DFT results

WF₆ adsorbate on a (111) diamond face whose top carbon atoms each carry one hydrogen atom, coverage 1.14 per nm², intact by r2SCAN+rVV10 (remark: the gap nearly closes, so it's sensitive to the cell and method) => Q_Bader(adsorbate), net -0.30 e, shift in the local vacuum level above the surface upon adsorption 1.35 eV, adsorbate spin magnetic moment from Hirshfeld partitioning (absolute value) 0.27 μ_B
BH₃ on the (0001) surface of ruthenium precovered with 6.9 chlorine atoms per nm², 1.02 nm² cell by rev-vdW-DF2 => adsorbate net charge from Bader charge analysis -0.20 e, adsorption-induced work function change 0.07 eV, wavenumber of the stiffest harmonic adsorbate mode 2507 cm^-1